DFT results

When SrCaMn2O6 [Pmn21, No. 31] is calculated with r²SCAN+U, the largest atomic magnetic moment is 2.52 μB, the μ_0M is 0.00 T and the energy advantage of parallel spin alignment over the best alternative arrangement is -34 meV per magnetic atom.